Computed values

DFT (PBEsol) gives trigonal Au1 Pt2 Zn7 (No. 156) a formation energy of -0.24 eV per atom.

HISS predicts that an Ag_{Cu} center in monoclinic Co1 Cu1 F6 (No. 12) (substituted fraction x = 1/4) (remark: doubtful: the run may have ended in a false, metastable or unconverged electronic or spin state) has a theoretical widest gap near the Fermi level of 3.519 eV, a theoretical gap between filled and empty levels of 3.519 eV and a net spin moment of the cell of 18 μB.

DFT (PBEsol) predicts that monoclinic Au2 Ca1 P2 Sr3 (No. 8) (remark: doubtful: it relaxed to a cell whose proportions differ from the given one's by over 8%) has a bulk modulus of 35 GPa.

r2SCAN meta-GGA predicts that a neutral Mg vacancy (site 2 of 2) in Mg3GeSi4N8 (C2) (32-atom cell, from the pure elements) has a formation energy of 1.87 eV.